Computed values

Within RPA@r²SCAN, Ga2B2N2SbAs (Cm) is found to have a mixing enthalpy with respect to P3m1 GaBNSb and P3m1 GaBNAs of 21.20 meV/atom.